First-principles data

Task: estimate the DFT (r2SCAN) result for NaFe(BF4)F2 (space group P2/c).
Answer: volume 15.1 Å³ per atom

Task: estimate the r2SCAN+U result for Sr2FeInO5 (space group Pnma, no. 62).
Answer: theoretical band gap 2.46 eV

Task: estimate the DFT-PBE result for FeP (space group P42/mmc, no. 131).
Answer: density 5.86 g/cm³, energy above competing phases 422 meV/atom, cohesive energy 4.40 eV/atom and states at Fermi level 0.60 per eV per atom
Experiment gives FeP (orthorhombic, Pnma) a density of 6.07 g/cm³.

Q: What does DFT-PBE give for RbPO3 (space group Cmc21, no. 36)?
A: The net moment is 0.00 μB per atom.

Q: What does DFT-PBEsol give for KYbO2 (space group R-3m)?
A: The energy to lift an f electron into the empty bands, in the Hubbard-I limit is 7.0 eV.

Q: What does r2SCAN+rVV10 give for LiGaSnSe4 (space group I-4, no. 82)?
A: The volume is 26.1 Å³ per atom.

Q: What does r2SCAN+rVV10 give for ordered K0.5Na0.5S (space group P63/mmc, no. 194)?
A: The net moment is 0.00 μB per atom.

Task: estimate the DFT (r2SCAN) result for ScNiGeH (space group P4/nmm, no. 129).
Answer: largest atomic moment 0.45 μB, magnetisation 0.14 T, size of the spin polarisation at Fermi level 7 % and lead of parallel spins over the best other order 4 meV per magnetic atom

Task: estimate the DFT (r2SCAN) result for YCo3OsB4 (space group Pc, no. 7).
Answer: bulk modulus 229 GPa

Task: estimate the r2SCAN+U result for TlFe3O6 (space group P312, no. 149).
Answer: theoretical least direct gap 1.12 eV

Task: estimate the r2SCAN+rVV10 result for Hg2P2Se6 (space group C2/c, no. 15).
Answer: density 6.11 g/cm³, energy above competing phases -33 meV/atom and cohesive energy 2.67 eV/atom
In experiments on it, the density is 6.05 g/cm³ (monoclinic, directly measured, not X-ray).

Task: estimate the PBEsol, harmonic result for RbAuSe (space group Cmcm) (element: Rb).
Answer: lowest optical phonon at Γ (negative if imaginary) by PBEsol 9 cm⁻¹, highest phonon at Γ without the LO shift by PBEsol 235 cm⁻¹, lowest phonon among the waves that double the cell (negative if imaginary) by PBEsol -10 cm⁻¹, most imaginary phonon (negative, or 0 if there is none) by PBEsol -10 cm⁻¹ and top of the phonon spectrum by PBEsol 241 cm⁻¹

Q: What does DFT (r2SCAN) give for LiBC2 (space group Cmmm, no. 65)?
A: The volume is 8.4 Å³ per atom.

Task: estimate the DFT-PBE result for Co3Be4B3 (space group P63mc).
Answer: net moment 0.00 μB per atom

Task: estimate the r2SCAN+rVV10 result for Hf3Te2S2Br4 (space group C2/m, no. 12).
Answer: energy of formation -1.45 eV per atom

Q: What does DFT (r2SCAN) give for Cs2Au2SnS4 (space group Fddd, no. 70)?
A: The net moment is 0.00 μB per atom.